| Formula | Symmetry | System | Functional | Remark | Substitution energy E_sub [eV] |
|---|---|---|---|---|---|
| CaTi2O4-type Al₂MgO₄ | - | point defect Bi_{Mg}, substituted fraction x = 1/10 | DFT-HSE06 | doubtful: it includes the strain energy of another functional's geometry | 10.3 |
| BaAg₂Sn₂ intermetallic | I4/mmm | point defect La_{Ba}, substituted fraction x = 1/5 | r2SCAN+SOC | doubtful: it includes the strain energy of another functional's geometry | -0.1 |